{"formula": "bare Co(0001)", "case": "surface Co atom (bonded to 9 Co, and to Cl of the adsorbate; 0.2 Å above the adsorbate-free surface's top heavy atom; one of 3 alike) beside intact adsorbed AlCl3, coverage 1.19 per nm²", "xc": "r²SCAN+rVV10", "remark": "at best metastable, as a reacted form is lower", "min. Co-Co bond distance [Å]": 2.45, "d_max(Co–Co) [Å]": 2.54, "cobalt–chlorine bond distance to the adsorbate [Å]": 2.59}